DFT results

optB88-vdW//rev-vdW-DF2 predicts that Si2H6 adsorbed on Si-terminated IrSi(011) (axes b < a < c) precovered with 8.9 Cl per nm² (1.57 nm² cell) (remark: the same calculation in rev-vdW-DF2 missed its lab check on clean surfaces) has a binding energy to the surface (negative if bound) of -0.43 eV.

RPBE//rev-vdW-DF2 gives Ru(Me-amd)2(CO)2 adsorbed on Ru/Si-terminated CsCl-type RuSi(110) (Me-amd: N,N'-dimethylacetamidinate) (remark: the same calculation in rev-vdW-DF2 missed its lab check) a binding energy to the surface (negative if bound) of 1.22 eV.

optB88-vdW//rev-vdW-DF2 predicts that SiH4 adsorbed on Si-terminated Mo3Si(110) precovered with 8.9 Cl per nm² (1.35 nm² cell) (remark: the same calculation in rev-vdW-DF2 missed its lab check on clean surfaces) has a binding energy to the surface (negative if bound) of -0.20 eV.

optB88-vdW//rev-vdW-DF2 gives Mo(acac)3 adsorbed on O-precovered Mo(110) (6.8 O/nm²) (1.75 nm² cell, acac: acetylacetonate) (remark: the same calculation in rev-vdW-DF2 missed its lab check on clean surfaces) a binding energy to the surface (negative if bound) of -4.94 eV and an adsorption energy penalty vs. the clean surface (positive = weaker binding) of 1.56 eV.

rev-vdW-DF2//r2SCAN+rVV10 predicts that pyridine adsorbed on AlN(10-10), with one NH2 on each top Al and one H on each top N (non-dissociative adsorption, θ = 1.08 nm⁻²) (remark: not checked against measurements) has a ΔE_ads (negative means binding) of -0.40 eV.

RPBE//rev-vdW-DF2 gives H2O on Rh(111) precovered with C5HF6O2 (hfac) at 1.3 per nm² (1.57 nm² cell, hfac: hexafluoroacetylacetonate) (remark: the same calculation in rev-vdW-DF2 missed its lab check on clean surfaces) a binding energy to the surface (negative if bound) of -0.50 eV.

RPBE//rev-vdW-DF2 gives Ru(acac)3 adsorbed on B-precovered Ru(10-15) (10.6 B/nm²) (1.69 nm² cell, acac: acetylacetonate) (remark: the same calculation in rev-vdW-DF2 missed its lab check on clean surfaces; the surface itself rearranges; the program warned about an electronic state; the search may have missed a lower arrangement of the layer) a binding energy to the surface (negative if bound) of -0.11 eV.

rev-vdW-DF2//r2SCAN+rVV10 predicts that Zr(NEtMe)4 adsorbed on bare rutile TiO2(110) (coverage 0.65 per nm², intact) (remark: not checked against measurements; partly dissociated, with a bond stretched by over 18%; depends on the slab's thickness; at best metastable, as a reacted form is lower in r2SCAN+rVV10; a bond of the surface opens) has a ΔE_ads (negative means binding) of -1.43 eV.